Computed values

We ran DFT (r2SCAN) on an As vacancy near the interface of Al2O3 on cation-terminated In0.5Ga0.5As(001) (interface 1 (Al2O3 on the upper cation-terminated (001) face of In0.5Ga0.5As), 4.9 Å into In0.5Ga0.5As, bonded to 2 Ga + 2 In) (remark: one site in one model; one charge is only metastable; includes a wider rearrangement of the stack; not converged with the cell's size; the same calculation in HSE06 missed its lab check) and found that its (+3/+1) charge transition level above the VBM of In0.5Ga0.5As is -0.48 eV, its (+2/+1) charge transition level above the VBM of In0.5Ga0.5As is -0.72 eV, its (+1/0) charge transition level above the VBM of In0.5Ga0.5As is 0.55 eV and its (0/-1) charge transition level above the VBM of In0.5Ga0.5As is 0.46 eV.